DFT results

* monoclinic Tl₂SnF₂Br₂Cl₂ (C2/m): r2SCANh (remark: doubtful: it includes the strain energy of another functional's geometry) energy of mixing from Tl2SnF2Cl4 and Tl2SnF2Br4 in the C2/m structure -1.713 meV/atom